formula & space group & system & theory & remark & pair interaction energy E_int (negative values indicate attraction) [eV] \\
\hline
monoclinic Ba₃AlSb₂SO₈ & Cm & middle pair & r2SCAN+SOC & doubtful: it includes the strain energy of another functional's geometry & -1.526 \\
monoclinic Ca₉Ag₁₈Cd₂Ga₁₆ & Cm & middle pair & r2SCAN+SOC & doubtful: it includes the strain energy of another functional's geometry & 0.032 \\
triclinic GaSn₇Si₆Ge₁₀ & P1 & dopants on nearby sites & GFN1-xTB (tight binding) & doubtful: it includes the strain energy of another functional's geometry & 0.576 \\
monoclinic Mg₂Cd₄Zn₂PTe₇ & Cm & dopants on nearby sites & r2SCAN+D4 & doubtful: the reference from which the result counts may be unsound & -0.202 \\
triclinic Ba₃Ti₃PO₈ & P1 & middle pair & DFT-HSE06 & doubtful: it includes the strain energy of another functional's geometry & -4.216 \\
monoclinic ordered In₇.₅Ga₄.₅Te₆Se₅As & Cm & dopants on nearby sites & r2SCAN+D3(BJ) & doubtful: the reference from which the result counts may be unsound & -0.145 \\
trigonal In₂Al₉GeAs₂Sb₁₀ & P3m1 & middle pair & DFT-r2SCAN & doubtful: the cell, or its vacuum, may be too small for this result & 0.026 \\
monoclinic Cd₂Al₇GeAs₈S₂ & Pm & dopants on nearby sites & DFT-PBEsol & doubtful: a label or description may not fit the structure that was computed & -0.154 \\
monoclinic LaZr₇Si₄ & C2 & middle pair & rev-vdW-DF2 & doubtful: it includes the strain energy of another functional's geometry & -0.190 \\
Rb5SrK2Zn4Ge4 & P1 & middle pair & DFT-r2SCAN & doubtful: the reference from which the result counts may be unsound & -0.263 \\
CdGa6N2P5 & C2 & middle pair & PET-OMat-S (machine-learned potential) & - & -0.033 \\
rhombohedral K₉Ba₉Sb₈Te & R3m & dopants on nearby sites & optB88-vdW & doubtful: it includes the strain energy of another functional's geometry & 0.175 \\
trigonal Hf₂Pd₂Te₇Cl & P3̄m1 & middle pair & MACE-MPA-0 (machine-learned potential) & doubtful: it includes the strain energy of another functional's geometry & 0.975 \\
orthorhombic Ti₈FeCo₇ & Cmmm & middle pair & EAM (force field) & - & 0.003 \\
triclinic SbSe₁₁Cl₆ & P1 & middle pair & MACE-MPA-0+D3(BJ) (machine-learned potential) & - & 0.483 \\
Bi6S11I & P1 & middle pair & r2SCANh & doubtful: it includes the strain energy of another functional's geometry & -1.120 \\
Sn5PbSiO8 & Imm2 & far pair & DFT-PBEsol & doubtful: the cells may differ in a second way, such as a distortion that only some of them made, so their differences needn't come from the stated change & -0.071 \\
Y5ErO9 & P31m & middle pair & DFT-PBEsol & doubtful & 0.100 \\
monoclinic W₂Mo₂Si₆GeC₉ & Pm & dopants on nearby sites & PET-OMAD-S (machine-learned potential) & doubtful: the cell's symmetry or starting geometry may have kept it from a lower structure & -0.782 \\
Cd4Zn3SeS6 & C2 & far pair & optB88-vdW & doubtful: it includes the strain energy of another functional's geometry & -0.019 \\
rhombohedral BeZn₈Te₉ & R3m & two solute atoms far from each other & r2SCAN+SOC & doubtful: it includes the strain energy of another functional's geometry & -0.049 \\
triclinic Ag₄Te₁₁SI₄ & P1 & two solute atoms far from each other & DFT-PBEsol & doubtful: it relaxed to a cell whose proportions differ from the given one's by over 8% & -0.029 \\
triclinic Hf₇PdN₈ & P1 & middle pair & DFT-HSE06 & doubtful: it includes the strain energy of another functional's geometry & -0.541 \\
monoclinic CaSb₇Te₆ & Pm & dopants on nearby sites & r2SCAN+rVV10 & doubtful: it includes the strain energy of another functional's geometry & 0.251 \\
rhombohedral SrMo₈C₉ & R3m & two solute atoms far from each other & DFT-PBEsol & doubtful: the cell, or its vacuum, may be too small for this result & -0.708 \\
Cd5HgSbSe5 & R3 & close pair & DFT-PBEsol & - & -0.720 \\
monoclinic Ba₄Sr₂O₅N & C2 & dopants on nearby sites & B3LYP & doubtful: it includes the strain energy of another functional's geometry & 0.270 \\
triclinic ordered PtSe₁.₄S₀.₂Te₀.₄ & P1 & middle pair & vdW-DF2 & doubtful: it includes the strain energy of another functional's geometry & 0.057 \\
triclinic Mg₁₁AuZn₂Ga₂ & P1 & dopants on nearby sites & DFT-r2SCAN & doubtful: the reference from which the result counts may be unsound & -0.299 \\
Sc5CNCl7 & Cm & middle pair & DFT-HSE06 & doubtful: it includes the strain energy of another functional's geometry & -0.273 \\
tetragonal YSc₆Se₇S & P4̄m2 & middle pair & DFT-PBEsol & doubtful & 0.213 \\
cubic La₆Pd₁₂PtZn₄ & Im3̄m & two solute atoms far from each other & PET-OMAD-S (machine-learned potential) & - & 0.003 \\